Calculated properties

Formula; Space group; Case; Method; Result
tetragonal Ag₃CuCo₂Sn₂; No. 115; -; PBEsol; "mean density of states in a window of roughly ±0.2 eV centred on EF 0.680 states/eV per atom; spin polarization ratio near the Fermi energy -32.21 %; maximum site-projected spin moment 0.998 μB"
TaS₂; -; isolated sheet; LDA; mean density of states in a window of roughly ±0.2 eV centred on EF 0.525 states/eV per atom
hcp Cu; -; +1.6% biaxial strain parallel to (0001); r²SCAN+rVV10; "mean density of states in a window of roughly ±0.2 eV centred on EF 0.304 states/eV per atom; ⟨vF⟩ 10.48 10⁵ m/s; elastic strain energy 5.075 meV/atom; mean biaxial stress (tension positive) 4.862 GPa"
tetragonal IrCu₇; No. 123; -; PBE; mean density of states in a window of roughly ±0.2 eV centred on EF 0.442 states/eV per atom